{"formula": "CeAuAl", "sg": "#62", "xc": "r2SCAN", "5d-projected local density of states at the Fermi level per eV per cerium atom": 0.94, "4f-projected local density of states at the Fermi level per eV per cerium atom": 0.85, "5d-projected local density of states at the Fermi level per eV per gold atom": 0.10, "3p-projected local density of states at the Fermi level per eV per aluminum atom": 0.71}
{"formula": "Mg15Hf", "sg": "P-6m2", "xc": "r2SCAN", "5d-projected local density of states at the Fermi level per eV per hafnium atom": 2.05}
{"formula": "Sr4InP", "sg": "#123", "xc": "r2SCAN", "4d-projected local density of states at the Fermi level per eV per strontium atom": 0.35, "5s-projected local density of states at the Fermi level per eV per indium atom": 0.023, "5p-projected local density of states at the Fermi level per eV per indium atom": 1.06, "3p-projected local density of states at the Fermi level per eV per phosphorus atom": 0.051}
{"formula": "La2BiO5", "sg": "#14", "xc": "r2SCAN", "5d-projected local density of states at the Fermi level per eV per lanthanum atom": 0.008, "4f-projected local density of states at the Fermi level per eV per lanthanum atom": 0.003, "6s-projected local density of states at the Fermi level per eV per bismuth atom": 0.092, "6p-projected local density of states at the Fermi level per eV per bismuth atom": 0.021, "2p-projected local density of states at the Fermi level per eV per oxygen atom": 0.060}